[HSE] AlCl₂I [C2/m], carriers: electrons: minimum vertical separation between the two lowest conduction bands near the CBM (HSE06) = 0.57 eV, min[E_CB2(k) − E_CB1(k)] for k near the CBM (HSE06, up to 5 eV) = 0.57 eV
[HSE] MgO₄Zn₃ [Pmn2₁], carriers: both (remark: or more): minimum vertical separation between the two lowest conduction bands near the CBM (HSE06) = 3 eV
[HSE] tetragonal SrSnO3 [I4/mcm] (remark: or more): minimum vertical separation between the two lowest conduction bands near the CBM (HSE06) = 3 eV
[HSE] 3R-copper gallium oxide (remark: or more): minimum vertical separation between the two lowest conduction bands near the CBM (HSE06) = 3 eV
[HSE] K₂O₃Zn₂ [P2₁/c] (remark: or more): minimum vertical separation between the two lowest conduction bands near the CBM (HSE06) = 3 eV